DFT results

crystal	case	theory	remark	result
sodium- and gallium-codoped wurtzite ZnO, with 8.33% and 8.33% of cation sites occupied, respectively	stress-free, one quasi-random Zn40Na4Ga4O48 cell, lowest unconstrained path found for polarization reversal in 48 formula units	r2SCAN+rVV10	-	transition-state volume per cation 24.18 Å³; ratio of lattice constants c/a at the transition state 1.583; calculated VBM–CBM gap (at the transition state) 1.05 eV
cerium-doped HfO2, orthorhombic, space group Pbcn (No. 60), 6.25% cation-site doping	clamped to the polar phase's (001) plane at +1% biaxial strain, in its own lowest orientation, one quasi-random Hf30Ce2O64 cell	r2SCAN+rVV10	-	cell volume divided by the number of cation sites 37.62 Å³; half the trace of the in-plane stress tensor (tensile positive) 8.1 GPa
polar orthorhombic (Pca21) ZrO2 with In on 6.25% of the cation sites and compensating vacancies on 1.56% of the O sites	(001) film at -2% biaxial strain, one quasi-random Zr30In2O63 cell, uniform polarization reversal with oxygen crossing the cation planes, through Pbcm	r2SCAN+rVV10	-	transition-state volume per cation 32.97 Å³; calculated VBM–CBM gap (at the transition state) 3.68 eV
non-polar orthorhombic (Pbcn) HfO2 with uncompensated vacancies on 3.12% of the O sites	clamped to the polar phase's (111) plane at +2% biaxial strain, in its own lowest orientation, Hf32O62 cell	r2SCAN+rVV10	-	cell volume divided by the number of cation sites 35.51 Å³; half the trace of the in-plane stress tensor (tensile positive) 1.7 GPa
zinc blende GaN with Li on 8.33% of the cation sites and Zr on 16.7% of the cation sites	stress-free, one quasi-random Ga36Zr8Li4N48 cell	r2SCAN+rVV10	-	cell volume divided by the number of cation sites 24.02 Å³
antipolar Pbca phase of ZrO2 with Er substituted on 6.25% of the cation sites and 1.56% of the O sites vacant for charge compensation	clamped to the polar phase's (001) plane at +2% biaxial strain, in its own lowest orientation, one quasi-random Zr30Er2O63 cell	r2SCAN+rVV10	-	cell volume divided by the number of cation sites 34.64 Å³; half the trace of the in-plane stress tensor (tensile positive) 6.5 GPa
antipolar Pbca phase of ZrO2 with Ga substituted on 6.25% of the cation sites and 1.56% of the O sites vacant for charge compensation	clamped to the polar phase's (001) plane at +3% biaxial strain, in its own lowest orientation, one quasi-random Zr30Ga2O63 cell	r2SCAN+rVV10	-	cell volume divided by the number of cation sites 34.52 Å³; half the trace of the in-plane stress tensor (tensile positive) 10.4 GPa
nonpolar orthorhombic HfO2 (space group Pbcn) with Sr substituting 3.12% of the cations, 1.56% of the O sites vacant for charge compensation and a further 1.56% of the O sites vacant without compensation	stress-free, one quasi-random Hf31SrO62 cell	r2SCAN+rVV10	-	cell volume divided by the number of cation sites 36.31 Å³
magnesium- and hafnium-codoped wurtzite AlN, with 8.33% and 8.33% of cation sites occupied, respectively	(0001) film at -2% biaxial strain, one quasi-random Al40Mg4Hf4N48 cell, lowest unconstrained path found for polarization reversal in 48 formula units	r2SCAN+rVV10	-	transition-state volume per cation 21.60 Å³; ratio of lattice constants c/a at the transition state 1.662; calculated VBM–CBM gap (at the transition state) 2.92 eV
wurtzite Al0.75Sc0.25N with Zr on 6.25% of the cation sites and compensating vacancies on 2.08% of the cation sites	(0001) film at +2% biaxial strain, one quasi-random Al32Sc12Zr3N48 cell, uniform polarization reversal through the layered hexagonal structure	r2SCAN+rVV10	-	transition-state volume per cation 21.32 Å³; ratio of lattice constants c/a at the transition state 1.320; calculated VBM–CBM gap (at the transition state) 1.93 eV
Pca21-phase Hf0.5Zr0.5O2 with magnesium on 3.12% of its cation sites, 1.56% of its O sites vacant to compensate and a further 1.56% vacant without compensation	stress-free, one quasi-random Zr16Hf15MgO62 cell, uniform polarization reversal with the polar and spacer layers swapping roles	r2SCAN+rVV10	-	transition-state volume per cation 33.47 Å³; calculated VBM–CBM gap (at the transition state) 1.55 eV
(Mg, Zr) co-doped layered hexagonal GaN with 8.33% Mg and 8.33% Zr on the cation sites, layers held flat	clamped to the wurtzite phase's (0001) plane at +2% biaxial strain, one quasi-random Ga40Mg4Zr4N48 cell	r2SCAN+rVV10	-	cell volume divided by the number of cation sites 22.61 Å³; c-to-a ratio 1.457; half the trace of the in-plane stress tensor (tensile positive) -8.3 GPa
non-polar orthorhombic (Pbcn) HfO2 with N on 3.12% of the anion sites and compensating vacancies on 1.56% of the O sites	clamped to the polar phase's (001) plane at -2% biaxial strain, in its own lowest orientation, Hf32O61N2 cell	r2SCAN+rVV10	-	cell volume divided by the number of cation sites 35.98 Å³; half the trace of the in-plane stress tensor (tensile positive) -3.3 GPa
layered hexagonal (held flat) AlN with Zn on 16.7% of the cation sites and Hf on 16.7% of the cation sites	clamped to the wurtzite phase's (0001) plane at -1% biaxial strain, one quasi-random Al32Zn8Hf8N48 cell	r2SCAN+rVV10	-	cell volume divided by the number of cation sites 20.51 Å³; c-to-a ratio 1.471; half the trace of the in-plane stress tensor (tensile positive) -30.9 GPa
La,H-codoped polar orthorhombic HfO2 (Pca2₁) with La on 6.25% of cation sites and H on 3.12% of anion sites	stress-free, one quasi-random Hf30La2O62H2 cell, uniform polarization reversal through the tetragonal structure	r2SCAN+rVV10	the tetragonal structure is distorted	transition-state volume per cation 33.92 Å³; calculated VBM–CBM gap (at the transition state) 4.76 eV
polar orthorhombic (Pca21) Hf0.5Zr0.5O2	(011) film at -3% biaxial strain, one quasi-random Hf16Zr16O64 cell, uniform polarization reversal through the tetragonal structure	r2SCAN+rVV10	-	transition-state volume per cation 32.60 Å³; calculated VBM–CBM gap (at the transition state) 4.68 eV
wurtzite Al0.75Sc0.25N alloyed with Be at 8.33% of the metal sites and O at 8.33% of the non-metal sites	stress-free, one quasi-random Al32Sc12Be4N44O4 cell, lowest unconstrained path found for polarization reversal in 48 formula units	r2SCAN+rVV10	-	transition-state volume per cation 22.30 Å³; ratio of lattice constants c/a at the transition state 1.509; calculated VBM–CBM gap (at the transition state) 3.27 eV
Hf0.5Zr0.5O2:(Sc,P) in the polar Pca2₁ phase, on 9.38% and 9.38% of cation sites respectively	stress-free, one quasi-random Hf13Zr13Sc3P3O64 cell, lowest unconstrained path found for polarization reversal in 32 formula units	r2SCAN+rVV10	-	transition-state volume per cation 33.70 Å³; calculated VBM–CBM gap (at the transition state) 4.13 eV
polar orthorhombic (Pca21) Hf0.25Zr0.75O2 with Mg on 3.12% of the cation sites and compensating vacancies on 1.56% of the O sites	stress-free, one quasi-random Zr24Hf7MgO63 cell, uniform polarization reversal with oxygen crossing the cation planes, through Pbcm	r2SCAN+rVV10	-	transition-state volume per cation 32.99 Å³; calculated VBM–CBM gap (at the transition state) 3.78 eV
La,H-codoped polar orthorhombic ZrO2 (Pca2₁) with La on 3.12% of cation sites and H on 1.56% of anion sites	stress-free, one quasi-random Zr31LaO63H cell	r2SCAN+rVV10	-	cell volume divided by the number of cation sites 34.20 Å³; average polar anion displacement relative to the fluorite structure 0.284 Å
layered hexagonal (held flat) AlN with Ca on 16.7% of the cation sites and Hf on 16.7% of the cation sites	clamped to the wurtzite phase's (0001) plane at +3% biaxial strain, one quasi-random Al32Ca8Hf8N48 cell	r2SCAN+rVV10	-	cell volume divided by the number of cation sites 22.45 Å³; c-to-a ratio 1.322; half the trace of the in-plane stress tensor (tensile positive) -8.7 GPa
antipolar orthorhombic (Pbca) HfO2 with Sr on 6.25% of the cation sites and compensating vacancies on 3.12% of the O sites	clamped to the polar phase's (111) plane at 0% biaxial strain, in its own lowest orientation, one quasi-random Hf30Sr2O62 cell	r2SCAN+rVV10	-	cell volume divided by the number of cation sites 33.74 Å³; half the trace of the in-plane stress tensor (tensile positive) 2.0 GPa
magnesium- and zirconium-codoped wurtzite AlN, with 8.33% and 8.33% of cation sites occupied, respectively	(0001) film at 0% biaxial strain, one quasi-random Al40Mg4Zr4N48 cell, uniform polarization reversal through the layered hexagonal structure	r2SCAN+rVV10	-	transition-state volume per cation 19.59 Å³; ratio of lattice constants c/a at the transition state 1.415; calculated VBM–CBM gap (at the transition state) 1.99 eV
Y/Cl co-doped ZrO2 (antipolar o-phase, Pbca, 3.12% Y on cation sites, 1.56% Cl on anion sites)	stress-free, one quasi-random Zr31YO63Cl cell	r2SCAN+rVV10	-	cell volume divided by the number of cation sites 34.11 Å³
Ca-doped layered hexagonal ZnS (33.3% of cation sites, layers held flat)	stress-free, one quasi-random Zn32Ca16S48 cell	r2SCAN+rVV10	-	cell volume divided by the number of cation sites 43.77 Å³; c-to-a ratio 1.349
polar orthorhombic (Pca21) ZrO2	clamped to the polar phase's (101) plane at -3% biaxial strain, in its own lowest orientation	r2SCAN+rVV10	-	cell volume divided by the number of cation sites 32.78 Å³; half the trace of the in-plane stress tensor (tensile positive) -12.7 GPa
Ba-doped polar orthorhombic ZrO2 (Pca2₁) with Ba on 6.25% of cation sites and charge-compensating vacancies on 3.12% of O sites	(111) film at -2% biaxial strain, one quasi-random Zr30Ba2O62 cell, uniform polarization reversal with oxygen crossing the cation planes, through Pbcm	r2SCAN+rVV10	-	transition-state volume per cation 33.51 Å³; calculated VBM–CBM gap (at the transition state) 3.87 eV
calcium- and silicon-codoped wurtzite GaN, with 8.33% and 8.33% of cation sites occupied, respectively	(0001) film at 0% biaxial strain, one quasi-random Ga40Ca4Si4N48 cell	r2SCAN+rVV10	-	cell volume divided by the number of cation sites 23.12 Å³; c-to-a ratio 1.628; average internal parameter u 0.3769; half the trace of the in-plane stress tensor (tensile positive) 0.0 GPa
wurtzite AlN with Y on 8.33% of the cation sites	(0001) film at +3% biaxial strain, one quasi-random Al44Y4N48 cell, lowest unconstrained path found for polarization reversal in 48 formula units	r2SCAN+rVV10	-	transition-state volume per cation 22.75 Å³; ratio of lattice constants c/a at the transition state 1.515; calculated VBM–CBM gap (at the transition state) 3.52 eV
lithium- and hafnium-codoped wurtzite AlN, with 12.5% and 25% of cation sites occupied, respectively	stress-free, one quasi-random Al30Hf12Li6N48 cell, lowest unconstrained path found for polarization reversal in 48 formula units	r2SCAN+rVV10	-	transition-state volume per cation 22.25 Å³; ratio of lattice constants c/a at the transition state 1.317; calculated VBM–CBM gap (at the transition state) 2.02 eV
polar orthorhombic (Pca21) ZrO2 with Al on 12.5% of the cation sites and compensating vacancies on 3.12% of the O sites	clamped to the polar phase's (111) plane at +2% biaxial strain, in its own lowest orientation, one quasi-random Zr28Al4O62 cell	r2SCAN+rVV10	the best-oriented polar phase is strongly distorted	cell volume divided by the number of cation sites 33.88 Å³; half the trace of the in-plane stress tensor (tensile positive) 4.2 GPa
wurtzite GaN doped with 8.33% In on the cation sites	(0001) film at +2% biaxial strain, one quasi-random Ga44In4N48 cell, uniform polarization reversal through the layered hexagonal structure	r2SCAN+rVV10	-	transition-state volume per cation 22.72 Å³; ratio of lattice constants c/a at the transition state 1.499; calculated VBM–CBM gap (at the transition state) 1.89 eV